Simulation summary

- the Σ53 (6-41)[11-2] symmetric tilt grain boundary in fcc Ir: RPBE (remark: not checked against measurements) work of separation per unit area 3.78 J/m²
- the Σ33 (225)[1-10] symmetric tilt grain boundary in CsCl-type IrAl: r²SCAN (remark: not checked against measurements) work of separation per unit area 3.70 J/m²
- hcp Ru (22-43)[1-100] symmetric tilt grain boundary: RPBE (remark: not checked against measurements; the work of separation may be too high; may not be converged) work of separation per unit area 4.10 J/m²
- (11-20) twin boundary in MoP with the WC structure: r²SCAN (remark: not checked against measurements) work of separation per unit area 4.19 J/m²
- Σ = 19 (532) symmetrical tilt boundary about the [-111] axis in b.c.c. Ta: r²SCAN (remark: not checked against measurements; may depend on the cell's size) work of separation per unit area 4.70 J/m²
- (210) twin plane in monoclinic HfO2: r²SCAN (remark: not checked against measurements; a lower structure may exist) work of separation per unit area 2.26 J/m²
- asymmetric Σ3 (441)/(225) tilt boundary about [1-10] in face-centred cubic silver: GGA-PBEsol (remark: not checked against measurements) work of separation per unit area 2.10 J/m²
- hcp Re (11-23)[1-100] symmetric tilt grain boundary: GGA-PBEsol (remark: not checked against measurements) work of separation per unit area 6.30 J/m²
- Σ51 (551)[1-10] symmetric tilt grain boundary in rock-salt ZrN: r²SCAN (remark: not checked against measurements) work of separation per unit area 3.41 J/m²
- Σ3 (11-1)//(-1-15) asymmetric [1-10] tilt grain boundary in cubic diamond Si: r²SCAN (remark: not checked against measurements; a lower structure may exist) work of separation per unit area 2.50 J/m²
- the Σ15 (5-12)[11-2] symmetric tilt grain boundary in fcc Au: GGA-PBEsol (remark: not checked against measurements) work of separation per unit area 1.93 J/m²
- the bcc W(110) / 3.5 Si atoms per nm² / bcc W(110) junction, listed from the bottom up, close-packed rows parallel: r²SCAN (remark: this method missed its lab check; an idealized interface; the parted faces rebuild) minimum work of separation 6.07 J/m²
- the (11-21)[1-100] symmetric tilt grain boundary in hcp Os: r²SCAN (remark: not checked against measurements) work of separation per unit area 7.20 J/m²
- the Σ3 (22-1)/(001)[1-10] asymmetric tilt grain boundary in CsCl-type NiAl: RPBE (remark: not checked against measurements) work of separation per unit area 3.13 J/m²
- Σ7 (321)[-111] symmetric tilt grain boundary in rock-salt TaC: RPBE (remark: not checked against measurements) work of separation per unit area 3.27 J/m²
- Σ53 (6-41)[11-2] symmetric tilt grain boundary in fcc Rh: GGA-PBEsol (remark: not checked against measurements) work of separation per unit area 4.37 J/m²
- Σ27 (115)[1-10] symmetric tilt grain boundary in fluorite NiSi2: r²SCAN (remark: not checked against measurements) work of separation per unit area 2.50 J/m²
- the (40-41) twin boundary in WC-type TaN: r²SCAN (remark: not checked against measurements; a lower structure may exist) work of separation per unit area 3.59 J/m²
- (301)[010] STGB in C11b WSi2: GGA-PBEsol (remark: not checked against measurements) work of separation per unit area 4.03 J/m²
- asymmetric Σ3 (44-5)/(-2-27) tilt boundary about [1-10] in face-centred cubic copper: GGA-PBEsol (remark: not checked against measurements) work of separation per unit area 3.00 J/m²
- (111) twin interface in beta-Ga2O3: r²SCAN (remark: not checked against measurements) work of separation per unit area 2.35 J/m²
- the Σ25 (430)[001] symmetric tilt grain boundary in diamond-cubic Ge: GGA-PBEsol (remark: not checked against measurements; may depend on the cell's size) work of separation per unit area 1.66 J/m²
- Σ9 (114)[1-10] symmetric tilt grain boundary in L12 Al3Sc: RPBE (remark: not checked against measurements) work of separation per unit area 1.90 J/m²
- the Ti-terminated C49 TiSi2(010) / 8 F atoms per nm² / Si2-terminated C49 TiSi2(010) junction, listed from the bottom up, close-packed rows parallel: r²SCAN (remark: this method missed its lab check; an idealized interface; the parted faces rebuild) minimum work of separation 0.96 J/m²
- Σ75 (7-51)[11-2] symmetric tilt grain boundary in rock-salt TiN: r²SCAN (remark: not checked against measurements) work of separation per unit area 3.16 J/m²
- the Σ31 (651)[-111] symmetric tilt grain boundary in bcc Fe: GGA-PBEsol (remark: not checked against measurements; may depend on the cell's size) work of separation per unit area 4.61 J/m²
- asymmetric Σ3 (7 7 -11)/(-5 -5 13) tilt boundary about [1-10] in face-centred cubic aluminum: RPBE (remark: not checked against measurements) work of separation per unit area 1.36 J/m²
- contact between Al-terminated and Al2-terminated (110) faces of theta-phase CuAl2 with 3.3 oxygen atoms per square nanometer in between, listed from the bottom up, close-packed rows parallel: r²SCAN (remark: this method missed its lab check; an idealized interface) minimum work of separation 2.20 J/m²
- the Σ25 (430)[001] symmetric tilt grain boundary in CsCl-type RuAl: RPBE (remark: not checked against measurements; may depend on the cell's size) work of separation per unit area 3.10 J/m²
- bcc Mo(110)/Mo(110) interface with 28.5 × 10¹⁴ O atoms/cm² between the two sides, listed from the bottom up, close-packed rows parallel: RPBE (remark: the same calculation in r2SCAN missed its lab check; an idealized interface; the parted faces rebuild; a lower structure may exist) minimum work of separation 0.32 J/m²
- the B20 CoSi(001) / 7.8 Cl atoms per nm² / B20 CoSi(001) junction, listed from the bottom up, close-packed rows parallel: r²SCAN (remark: this method missed its lab check; an idealized interface) minimum work of separation 0.25 J/m²
- Σ37 (610)[001] symmetric tilt grain boundary in CsCl-type RhAl: GGA-PBEsol (remark: not checked against measurements) work of separation per unit area 4.10 J/m²